Si0.5Ge0.5(100)-(2×1), with one Cl on each dimer atom, etch step (*Ge)(*Si)(*SiCl)GeCl + Cl(g) → (*Ge)(*SiCl)GeCl2 + *Si• (Cl• breaking the Ge-Si back bond, from the Ge side), at a site where one Ge atom starts bonded to Cl at 2.16, Si at 2.41, Si at 2.47, Ge at 2.44 Å, 1.22 nm² cell by rev-vdW-DF2//r2SCAN+rVV10 (remark: r2SCAN+rVV10 missed its lab check on barriers; its electronic state is in doubt; one random arrangement of the alloy; other bonds change too; semilocal DFT tends to lower or remove radicals' barriers; the saddle may be that of another motion; without the halogen atom's spin-orbit coupling) → TS energy relative to separated reactants -0.30 eV
clean Si(001) 2×1, reaction InCl3(g) → InCl2* + Cl* (dissociative adsorption; the two halves go to neighbouring atoms of two dimers in one row) at whichever two nearby dimer atoms give the lowest path (bare Si and bare Si), 2.36 nm² cell by RPBE//r2SCAN+rVV10 (remark: r2SCAN+rVV10 missed its lab check on barriers; a barrierless path may exist; a higher saddle may lie on the way; a lower path may exist; a state with two lone dangling bonds may have a lower, spin-polarized form; other bonds change too; the saddle covers only a later part of the step; the saddle may be that of another motion) → transition state energy with respect to the isolated reactants -2.36 eV, maximum uphill energy along the reaction pathway, from any state to any later one 0.00 eV
amorphous Na2Si2O5, reaction Na-O + H2 → Na-H + H-O of one molecule with one Na-O bond, at one 2.23 Å bond picked as typical, with the attacked Na bonded to 5 O, and the leaving O to 1 Si and 3 Na at angles of 97°, 97° and 134° to the bond by rev-vdW-DF2 on r2SCAN+rVV10 geometries (remark: barely checked against measurements; a learned potential made the glass; other bonds change too; probably about 0.2 eV too low, to judge by coupled cluster on molecules; the search is unsure in glasses with a metal; the attacked bond doesn't fully break) → transition state energy ETS (referenced to the free gas and pristine glass) 1.89 eV, activation energy Ea from the lowest-energy pre-reaction state at the bond 1.97 eV
Si40O70 model of amorphous SiOₓ with x = 1.75, reaction Si-O + HCl → Si-Cl + H-O of one molecule with one Si-O bond, at one 1.64 Å bond picked for a low product, with the attacked Si bonded to 3 O and 1 Si, and the leaving O to 2 Si at an angle of 139° to the bond by rev-vdW-DF2 on r2SCAN+rVV10 geometries (remark: barely checked against measurements; the glass is a bond-switching model; probably about 0.2 eV too low, to judge by coupled cluster on molecules) → transition state energy ETS (referenced to the free gas and pristine glass) 1.20 eV, activation energy Ea from the lowest-energy pre-reaction state at the bond 0.47 eV